Computed values

With r2SCAN, we obtain for Pr₂Te₃O₁₂ in P-3m1, trigonal a shear modulus of 61 GPa and a Young's modulus of 155 GPa.
Calculations on NbZn₂Al in P4/mmm, tetragonal with r2SCAN yield a shear modulus of 93 GPa and a Young's modulus of 227 GPa.
With r2SCAN, we obtain for NiRh₃ in I4/mmm, tetragonal a shear modulus of 132 GPa and a Young's modulus of 339 GPa.
With r2SCAN, we obtain for BaThSc₂PtGeN in P4/nmm, tetragonal a shear modulus of 36 GPa and a Young's modulus of 91 GPa.